DFT results

monoclinic Al4 Co1 Ni3 Si4 (P2₁/m), 4/4 superlattice; LDA; mean distance from Si to its 4 nearest neighbours 2.312 Å; mean distance from Al to its 4 nearest neighbours 2.410 Å